SrGe2Te3 (P-3m1), in the SrSn2Te3 lattice; r2SCAN (remark: without LO-TO splitting); highest zone-center phonon frequency 135 cm⁻¹
Cd2NaRbP2 (P4mm); optB88-vdW; formation energy -0.3 eV per atom
Al3GaIn2P6 (P-4m2); PBEsol; formation energy -0.4 eV per atom
Bi2SrO6 (P-31m); HISS; calculated band gap 3.5 eV [experiment: optical gap 1.93 eV (diffuse reflectance)]